First-principles data

thermal ALD of TiSi2 on Si-terminated C54-TiSi2(111) from Ti(N(CH3)2)3Cp, then SiHCl3, then H2 (doses: 10 Pa for 2 s then 100 Pa for 10 s then 100 Pa for 10 s, with 5 s purges) was studied in a mean-field microkinetic model on optB88-vdW//rev-vdW-DF2 (worse than guessing on published processes) (remark: this model missed its lab check; the model has no sink for the precursor's carbon, so any that stays limits growth; saturation is unsure, as dense layers rebuild the surface; etching, with solid TiN favoured; that may be false, as this functional puts deposition too far uphill), where its net growth per cycle (GPC) of Si at 200 °C equals -1.8 atoms/nm² and its net growth per cycle (GPC) of Ti at 200 °C equals -0.92 atoms/nm².
Within a mean-field microkinetic model on rev-vdW-DF2 (worse than guessing on published processes), the WSi₂ film grown by thermal ALD from sequential W(CO)₆ and SiH₂I₂ exposures, in that order, on Si-terminated tetragonal-phase WSi₂(112) (doses: 10 Pa for 2 s then 100 Pa for 10 s, with 5 s purges) (remark: this model missed its lab check; growth from the precursor alone may be false; the model has no sink for the precursor's carbon, so any that stays limits growth; saturation is unsure, as dense layers rebuild the surface; no growth of WSi2, with solid SiC favoured; that may be false, as this functional puts deposition too far uphill; not yet steady) is found to have a net growth per cycle (GPC) of Si at 200 °C of 0.023 atoms/nm² and a net growth per cycle (GPC) of W at 200 °C of 0.012 atoms/nm².
the thermal ALD cycle Ta(CH₃O)₅ → purge → Si₃H₈ → purge for TaSi₂ on the Si-terminated (10-12) surface of TaSi₂ (doses: 10 Pa for 2 s then 100 Pa for 10 s, with 5 s purges) was studied in a mean-field microkinetic model on optB88-vdW//rev-vdW-DF2 (worse than guessing on published processes) (remark: this model missed its lab check; growth from the precursor alone may be false; the model has no sink for the precursor's carbon, so any that stays limits growth; saturation is unsure, as dense layers rebuild the surface; no growth of TaSi2, with solid SiC favoured; that may be false, as this functional puts deposition too far uphill), where its net growth per cycle (GPC) of Si at 100 °C equals 0.00 atoms/nm² and its net growth per cycle (GPC) of Ta at 100 °C equals 0.00 atoms/nm².
thermal ALD of TiSi on Si-terminated TiSi(210) (axes b < c < a) from TiBr4, then SiCl4, then H2 (doses: 10 Pa for 2 s then 100 Pa for 10 s then 100 Pa for 10 s, with 5 s purges) was studied in a mean-field microkinetic model on optB88-vdW//rev-vdW-DF2 (worse than guessing on published processes) (remark: this model missed its lab check; no growth of TiSi; that may be false, as this functional puts deposition too far uphill), where its net growth per cycle (GPC) of Si at 100 °C equals 0.00 atoms/nm², its net growth per cycle (GPC) of Ti at 100 °C equals 0.00 atoms/nm², its net growth per cycle (GPC) of Si at 200 °C equals 0.00 atoms/nm², its net growth per cycle (GPC) of Ti at 200 °C equals 0.00 atoms/nm², its net growth per cycle (GPC) of Si at 300 °C equals 0.00 atoms/nm² and its net growth per cycle (GPC) of Ti at 300 °C equals 0.00 atoms/nm².